DFT results

Calculations on Rb₂CaH₄ [I4/mmm] with r2SCAN yield a hole effective mass (harmonic mean over directions) of 1.692 m0.
With PET-OMat-S (machine-learned potential), we obtain for InGaAlN₃ [P3m1] a frequency of the lowest Γ-point optical mode (negative values denote imaginary frequencies) of 93.15 cm-1.
Calculations on Ge2ZrTiO6 [Pmm2] with PBEsol yield an electron effective mass of 0.44 m0.
With optB88-vdW, we obtain for Pb4S2SeTe [P2/m] (-0.5% biaxial strain in the (001) plane) a strain-induced change in total energy of 0.332 meV atom⁻¹ and an average in-plane stress (σ_xx + σ_yy)/2 (tensile > 0) of -0.355 GPa.